With DFT (PBE), we obtain for orthorhombic Al2Sc2YN5 (Immm) (remark: doubtful: the cell and its end members may not have kept one structure) an YSc4N5–YAl4N5 mixing energy (Immm endmembers as reference) of 105.5 meV per atom.